With HSE06 + one-dimensional multiphonon theory, we obtain for Se<sub>N</sub> in beta-trisilicon tetranitride (space group P6<sub>3</sub>/m) (N site type: 3 × Si at mean 1.73 Å, spin polarization 1 μB at q = 0 and 0 μB at q = -1) (remark: one charge is never the lowest (negative U); such values missed their lab check badly, and real capture can be far faster) a direct multiphonon electron capture cross-section at 300 K, charge state 0 of 1.6e-16 cm², a direct multiphonon electron capture cross-section at 150 K, charge state 0 of 1.3e-16 cm², a direct multiphonon electron capture cross-section at 450 K, charge state 0 of 2.2e-16 cm², an electron capture coefficient C<sub>n</sub> at 300 K by direct multiphonon capture, initial charge state 0 of 2.2e-09 cm³/s and an E<sub>σ</sub> for electron capture near 300 K, initial charge state q = 0 of 0.02 eV. Calculations on the V<sub>N</sub>–Li<sub>Ga</sub> pair in wurtzite gallium mononitride (net spin moment: 1 μB for charge 0, 0 μB for charge -1, metastable defect configuration for charge -1) with r2SCAN + one-dimensional multiphonon theory with HSE06 coupling (remark: one charge is never the lowest (negative U); such values missed their lab check badly, and real capture can be far faster) yield a direct multiphonon electron capture cross-section at 300 K, charge state 0 of 1.3e-15 cm². With DD-r2SCAN + one-dimensional multiphonon theory with HSE06 coupling, we obtain for Ca<sub>Si</sub> in 4H-carborundum (Si_k site, net magnetic moment 1 μB when the charge is -1 and 0 μB when it is -2) (remark: other routes probably dominate; such values missed their lab check badly, and real capture can be far faster) a direct multiphonon electron capture cross-section at 300 K, charge state -1 of 3.1e-23 cm². Calculations on interstitial C in monoclinic HfO2 (space group P21/c) (net spin 1 μB at charge -1 and 0 μB at charge -2, in a metastable form at charge -1) with r2SCAN + one-dimensional multiphonon theory with HSE06 coupling (remark: one charge is never the lowest (negative U); depends on where the coupling is taken; such values missed their lab check badly, and real capture can be far faster) yield a direct multiphonon electron capture cross-section at 300 K, charge state -1 of 1.6e-18 cm². With r2SCAN + one-dimensional multiphonon theory with HSE06 coupling, we obtain for H<sub>i</sub> in quartz (silicon(IV) oxide) (space group P3<sub>2</sub>21) (spin state with total moment 1 μB for defect charge 0 and 0 μB for defect charge -1) (remark: one charge is never the lowest (negative U); near or past the s-wave limit, so it only shows fast capture; depends on where the coupling is taken; such values missed their lab check badly, and real capture can be far faster) a direct multiphonon electron capture cross-section at 300 K, charge state 0 of 2.8e-13 cm². With HSE06 + one-dimensional multiphonon theory, we obtain for S on Si's site next to interstitial Ni in diamond cubic Si (space group Fd-3m) (net spin 0 μB at charge +2 and 1 μB at charge +1) (remark: other routes probably dominate; such values missed their lab check badly, and real capture can be far faster) a direct nonradiative multiphonon hole capture cross section at T = 300 K, initial charge state +1 of 5.1e-19 cm², a direct nonradiative multiphonon hole capture cross section at T = 150 K, initial charge state +1 of 6.8e-21 cm², a direct nonradiative multiphonon hole capture cross section at T = 450 K, initial charge state +1 of 4.5e-18 cm², a hole capture coefficient C<sub>p</sub> at 300 K by direct multiphonon capture, initial charge state +1 of 8e-12 cm³/s and an E<sub>a</sub> of the hole-capture cross-section σ<sub>p</sub>(T) around 300 K (initial charge state q = +1) of 0.15 eV. Calculations on V<sub>In</sub> in indium gallium zinc oxide (space group P2/m) (cation-ordered model, 6-fold O-coordinated In site, mean neighbour distance 2.19 Å, spin moment 1 μB at charge -2 and 0 μB at charge -3) with HSE06 + one-dimensional multiphonon theory (remark: the carrier changes its orbital on the way; from an extrapolated curve; near or past the s-wave limit, so it only shows fast capture; such values missed their lab check badly, and real capture can be far faster) yield a direct nonradiative multiphonon hole capture cross section at T = 300 K, initial charge state -3 of 7.6e-14 cm², a direct nonradiative multiphonon hole capture cross section at T = 150 K, initial charge state -3 of 1e-13 cm², a direct nonradiative multiphonon hole capture cross section at T = 450 K, initial charge state -3 of 6.9e-14 cm², a hole capture coefficient C<sub>p</sub> at 300 K by direct multiphonon capture, initial charge state -3 of 6.2e-07 cm³/s and an E<sub>a</sub> of the hole-capture cross-section σ<sub>p</sub>(T) around 300 K (initial charge state q = -3) of -0.01 eV. Calculations on Y<sub>Al</sub> in alpha-aluminum(III) oxide (space group R-3c) (spin state with total moment 1 μB for defect charge +1 and 0 μB for defect charge 0) with r2SCAN + one-dimensional multiphonon theory with HSE06 coupling (remark: one charge would lose its carrier to a band; depends on the cell's size; from an extrapolated curve; such values missed their lab check badly, and real capture can be far faster) yield a direct nonradiative multiphonon hole capture cross section at T = 300 K, initial charge state 0 of 1.8e-19 cm².